First-principles data

At the HSE06 on r2SCAN geometries level, an In atom (with a share of the trapped electrons; neighbours O at 2.06, 2.08 and 2.18 Å; nearest metal In at 2.81 Å; 1.26 Å from the defect) at an O vacancy (charge 0; the missing O was bonded to 2 In and 2 Zn; nearest metals In at 1.3 Å, In at 1.8 Å, Zn at 2.3 Å, Zn at 2.7 Å and Ga at 3.5 Å) in amorphous InGaZnO_x (In/Ga/Zn molar ratio 2/1/1) (remark: such values missed their lab check, which had only other elements; a learned potential made the glass; includes a lasting rearrangement of the glass; the sign means little, as η is near 1) shows a nuclear quadrupole interaction constant C_Q(¹¹⁵In) of 269 MHz and an asymmetry ηQ of the quadrupole coupling tensor of 0.96.

According to LAK on r2SCAN geometries, an In atom (bonded to 4 O at 2.02 to 2.17 Å) in amorphous InGaZnO_x (In/Ga/Zn molar ratio 2/1/2) (sample 2, generated by quenching, no defect introduced) (remark: such values missed their lab check, which had only other elements; a learned potential made the glass) has a nuclear quadrupole interaction constant C_Q(¹¹⁵In) of 342 MHz.

At the LAK on r2SCAN geometries level, an In atom (bonded to 6 O; 3.28 Å from the defect) at an O vacancy holding two H (charge +2; as one H on metal and a hydroxyl; the missing O was bonded to 1 In, 1 Ga and 2 Zn; nearest metals Ga at 1.8 Å, Zn at 2.1 Å, In at 2.3 Å, Zn at 2.5 Å and Zn at 3.3 Å) in amorphous InGaZnO4 (cooled at 270 K/ps) (remark: such values missed their lab check, which had only other elements; a learned potential made the glass) shows a nuclear quadrupole interaction constant C_Q(¹¹⁵In) of -146 MHz.

According to r2SCAN meta-GGA, an In atom (bonded to 6 O; 3.44 Å from the defect) at an O vacancy (charge +2; the missing O was bonded to 2 In and 1 Ga; nearest metals Ga at 1.9 Å, In at 2.2 Å, In at 2.2 Å, In at 3.4 Å and In at 3.8 Å) in amorphous InGaZnO_x (In/Ga/Zn molar ratio 3/1/1) (remark: such values missed their lab check, which had only other elements; a learned potential made the glass; includes a lasting rearrangement of the glass) has a nuclear quadrupole interaction constant C_Q(¹¹⁵In) of -197 MHz and an asymmetry ηQ of the quadrupole coupling tensor of 0.64.